Calculated properties

HfO2 (amorphous, 6.7 surface OH per nm²), surface Hf atom (bonded to 6 O, and to Cl of the adsorbate; 3.2 Å below the adsorbate-free surface's top heavy atom) beside intact adsorbed TiCl4, areal coverage of 0.84 per square nanometer / r2SCAN+rVV10 (remark: one small patch, and a learned potential made the glass; a bond of the surface opens) / minimum Hf–O bond length: 2.00 Å / maximum Hf–O bond length: 2.27 Å / bond length between surface Hf and adsorbate Cl: 2.65 Å